Computed values

Calculations on Ir1 Rh2 V3 [Ima2] with r2SCAN yield an on-site magnetic moment m_Ir of -0.04 Bohr magnetons.

Calculations on Co1 Cr1 Si2 [P2₁] with r2SCAN yield an on-site magnetic moment m_Cr of 0.75 Bohr magnetons.